First-principles data

the N-doped Σ3(110) twist grain boundary in bcc tungsten (optimal segregation site, A = 0.85 nm² per solute atom) was studied in r²SCAN, where its r_min(N–W) measured from the solute equals 2.02 Å, its Q_Bader(N solute) equals -1.66 e and its Voronoi volume of the N solute equals 9.4 Å3.